tetragonal Br2Cl4HfK2 (I4/m, #87), on the lattice of Rb2HfCl4Br2 by evGW0@r²SCAN -> calculated min. direct gap 7.112 eV
Rb2TiBr2Cl4 (I4/mmm) by GGA-PBEsol (remark: doubtful) -> directionally averaged hole effective mass (harmonic mean) 1.257 mₑ